[r2SCAN meta-GGA] cubic Sc4AgIn3 (space group No. 229) (remark: the magnetic order is undecided): highest magnetic moment on any atom = 0.17 μ_B, saturation magnetic polarisation Js = 0.00 T, absolute value of the spin polarization at EF = 0.00 %, E(lowest non-FM order) − E(FM) = -2 meV per magnetic atom